First-principles data

Calculations on LaB₂O₄F (Pbca) (at 300 K) with r2SCAN yield a frequency below which phonons contribute 50% of κ_L of 299 1/cm.
With r2SCAN+U, we obtain for Fe₂(HPO₃)₃ (P6₃/m) (at 600 K) a frequency below which phonons contribute 90% of κ_L of 177 1/cm.
Calculations on double perovskite Sr₂AlNbO₆ (at 600 K) with r2SCAN yield a frequency below which phonons contribute 50% of κ_L of 164 1/cm and a frequency below which phonons contribute 90% of κ_L of 400 1/cm.
With r2SCAN, we obtain for NZP-type KZr₂(PO₄)₃ (at 300 K) a frequency below which phonons contribute 90% of κ_L of 303 1/cm.
Calculations on SbB₃O₆ (C2) (at 600 K) with r2SCAN yield a frequency below which phonons contribute 50% of κ_L of 73 1/cm.
With r2SCAN+U, we obtain for quadruple perovskite CaCu3Mn4O12 (Im-3) (at 300 K) a frequency below which phonons contribute 50% of κ_L of 81 1/cm and a frequency below which phonons contribute 90% of κ_L of 239 1/cm.
Calculations on alpha-cristobalite SiO₂ (P4₁2₁2) (at 300 K) with r2SCAN yield a frequency below which phonons contribute 50% of κ_L of 90 1/cm and a frequency below which phonons contribute 90% of κ_L of 388 1/cm.
With r2SCAN, we obtain for MgCN₂ (P6₃/mmc) (at 300 K) a frequency below which phonons contribute 50% of κ_L of 162 1/cm and a frequency below which phonons contribute 90% of κ_L of 280 1/cm.
With r2SCAN, we obtain for NaYRuH₆ (F4̄3m) (at 300 K) a frequency below which phonons contribute 50% of κ_L of 98 1/cm and a frequency below which phonons contribute 90% of κ_L of 159 1/cm.
Calculations on RbZr₂(PO₄)₃ (R3̄c) (at 300 K) with r2SCAN yield a frequency below which phonons contribute 90% of κ_L of 287 1/cm.
Calculations on TlCu₂O₂ (Imma) (at 300 K) with r2SCAN yield a frequency below which phonons contribute 50% of κ_L of 54 1/cm and a frequency below which phonons contribute 90% of κ_L of 253 1/cm.